When bismuth replacing magnesium in B1 magnesium oxide (in the q = +1 charge state) is calculated with hybrid DFT (HSE06), the isotropic on-site force constant of Bi is 22.6 eV/Å².
When the oxygen-hydrogen pair (O_C–H_i) in 4H-silicon carbide (polytype 4H, quasicubic (k) site of the C sublattice, defect charge 0, total spin 1/2, local symmetry ≈ C1) is calculated with hybrid DFT (HSE06) (remark: this charge is never the stable one), the sum of C atomic spin populations is 0.19 electrons, the sum of H atomic spin populations is 0.09 electrons, the sum of O atomic spin populations is 0.06 electrons and the sum of Si atomic spin populations is 0.66 electrons.
We ran DD-PBE0 on HSE06 geometries on the vacancy-hydrogen pair (Vac_N–H_i) in hexagonal boron nitride (expt. lattice, Q = -1, spin state S = 1/2, point symmetry ≈ Cs) and found that its sum of B atomic spin populations is 0.86 electrons, its sum of H atomic spin populations is 0.04 electrons and its sum of N atomic spin populations is 0.10 electrons.
We ran DFT (r2SCAN) on Ta-doped β-Ga2O3 (C2/m, 2.5% of Ga sites substituted, 9.5×10²⁰ cm⁻³) (periodic supercell, dopant charge state q = 0, site next to 6 O, undoped r2SCAN cell parameters, SOC not included) (remark: not checked against measurements) and found that its total magnetic moment per dopant is 0.99 μ_B, its Ta magnetic moment is 0.71 μ_B and its mag. moment on the atoms bonded to Ta is 0.00 μ_B.